At the DD-r2SCANH level, PbCl4 (lead chloride) (C2/c, No. 15) (external pressure of 1.5 GPa) shows a computed min. direct gap of 3.727 eV.